With BEEF-vdW, we obtain for the Ga3InCu (0 1 0) surface (space group P21/m) (5.8 Å slab) a density of states N(E) averaged over approximately E_F ± 0.2 eV of 0.399 states/eV per atom. Calculations on Al2ZnBa2 (space group Immm) with HISS+SOC yield a density of states N(E) averaged over approximately E_F ± 0.2 eV of 0.693 states/eV per atom.